{"compound": "SiO2 on Si(001) (model 2)", "system": "Si atom (bonded to 3 O at 1.61 to 1.62 Å and 1 Si at 2.43 Å; 1.3 Å from the defect's centre; 4.4 Å into the amorphous SiO2 from the interface) at an O vacancy (charge 0; 3.9 Å into the amorphous SiO2 from the interface) in a stack", "method": "HSE06 ΔSCF", "remark": "atoms' shifts narrowly missed their lab check; one small model of the interface; the frozen core made Si's shifts 12% too large in test molecules", "Si 2p CLS vs. the same atom with the defect absent [eV]": -0.56}